First-principles data

hexagonal RbBa(CO₃)F (P6̄m2, No. 187) / r2SCAN / crystal density: 3.75 g cm⁻³ / signed distance to the hull of all other phases (positive above): 22 meV atom⁻¹ / cohesive energy (E_coh): 5.39 eV per atom
tetragonal LaGaN₂ (I4̄2d, No. 122) / r²SCAN+rVV10 / crystal density: 6.86 g cm⁻³ / signed distance to the hull of all other phases (positive above): 146 meV atom⁻¹ / cohesive energy (E_coh): 5.25 eV per atom
chalcopyrite AGSe / r²SCAN+D4 / crystal density: 5.68 g cm⁻³ / signed distance to the hull of all other phases (positive above): -33 meV atom⁻¹ [measured: density 5.84 g/cm³ (chalcopyrite, X-ray)]
orthorhombic Rb₂KCoF₆ (Immm, No. 71) / r²SCAN+U / crystal density: 3.71 g cm⁻³
tetragonal Li₂MgGeS₄ (I4̄, No. 82) / r2SCAN / crystal density: 2.37 g cm⁻³ / signed distance to the hull of all other phases (positive above): 2 meV atom⁻¹ / cohesive energy (E_coh): 3.77 eV per atom
CaYPd (Pnma) / PBE / crystal density: 4.82 g cm⁻³ / signed distance to the hull of all other phases (positive above): 28 meV atom⁻¹ / cohesive energy (E_coh): 3.85 eV per atom / total density of states (TDOS) at E_F: 0.89 per eV per atom
tetragonal K₂TlAgF₄ (P4/mmm, No. 123) / r2SCAN / crystal density: 5.27 g cm⁻³ / cohesive energy (E_coh): 3.45 eV per atom
trigonal HfCu₂P₂ (P3̄m1, No. 164) / r2SCAN / crystal density: 8.03 g cm⁻³ / signed distance to the hull of all other phases (positive above): -64 meV atom⁻¹ / cohesive energy (E_coh): 4.90 eV per atom / total density of states (TDOS) at E_F: 0.10 per eV per atom
HfRh2Zn (Fm-3m) / r2SCAN / crystal density: 12.37 g cm⁻³ / cohesive energy (E_coh): 5.58 eV per atom / total density of states (TDOS) at E_F: 0.148 per eV per atom
tetragonal Pb₂Bi (I4/mmm, No. 139) / r2SCAN / crystal density: 10.99 g cm⁻³ / signed distance to the hull of all other phases (positive above): 74 meV atom⁻¹ / cohesive energy (E_coh): 2.56 eV per atom / total density of states (TDOS) at E_F: 0.50 per eV per atom
hexagonal LaRh₃Ga₂ (P6/mmm, No. 191) / PBEsol / crystal density: 9.48 g cm⁻³ / total density of states (TDOS) at E_F: 0.57 per eV per atom
chalcopyrite CuAlS2 (I-42d) / PBEsol / crystal density: 3.56 g cm⁻³ [measured: density 3.45 g/cm³]